Calculated properties

According to r2SCAN+rVV10, ZrCl$_4$ on the (0001) face of β-Si$_3$N$_4$ carrying 6.0 Si–H and 6.0 NH per square nanometre (molecularly adsorbed at 0.67 per nm²) has a shortest Zr(adsorbate)-H(surface) bond length of 2.30 Å, a minimum H-bond length, surface N-H···Cl (H···acceptor distance) of 2.57 Å and a largest Δd(Zr-Cl) on adsorption of 0.051 Å.